Simulation summary

## Si substituting for Ti at the coincidence interface of C54 TiSi2(001) with bcc Ta(110), substituting for Ti 1.0 Å from the interface plane, one antisite atom per 1.18 nm², matched at 6:15 surface cells, rotated by 10.7°, Ta strained by 1.6% and 0.2%, with a the shortest axis and c the longest
DFT (r2SCAN) results
remark: not checked against measurements; an idealized interface, with no sites tried inside the Ta
segregation energy relative to a substitutional site in bulk TiSi2 (negative = favorable segregation): -3.22 eV

## InGaZnO4 with an amorphous structure, O atom (bonded to 2 Ga and 1 Zn; 3.43 Å from the defect) at interstitial H (charge +1; as a hydroxyl; nearest metals Ga at 2.5 Å, Zn at 2.5 Å, Zn at 2.7 Å, Ga at 2.7 Å and Ga at 2.8 Å)
DFT (r2SCAN) results
remark: not checked against measurements; a learned potential made the glass; includes a lasting rearrangement of the glass; without the cell's charged background, about 0.2 eV higher per unit of positive charge; with the core hole its sign may differ
initial-state chemical shift of the O 1s binding energy from its mean in the defect-free film: 0.41 eV
initial-state O 1s core-level binding energy shift relative to the same atom in the defect-free structure: 0.04 eV